Computed values

crystal  symmetry  system  functional  remark  lowest phonon scattering resonance frequency (sharp or broad) from phase-shift analysis [THz]
Si-I  -  Y on a lattice site, charge -1, Y relaxed off the site  PBEsol (partly with r2SCAN force constants) + T-matrix  not checked against measurements; from a small supercell, whose images affect the defect strongly; rough, as it relaxed to another structure than r2SCAN's; that move may be an artifact of one k-point; rough, as its distortion may be an artifact of one k-point  1.5
3C-CSi  -  La at the C position, charge +3, La relaxed off the site  PBEsol (partly with r2SCAN force constants) + T-matrix  not checked against measurements; the defect's scattering is probably a little low; a charged defect's resonance can depend on the cell's size; from a small supercell, whose images affect the defect strongly  2.8
GaInO₄Zn  R3m  Au at the In position, ordered model, neutral  HSE06 (partly with r2SCAN force constants) + T-matrix  not checked against measurements; the real, disordered material conducts heat much less well  3.2
monoclinic ZrO2  P21/c  Sn on Zr's site, neutral  r2SCAN + T-matrix  not checked against measurements; the host's anharmonic force constants fit less well than usual  8.2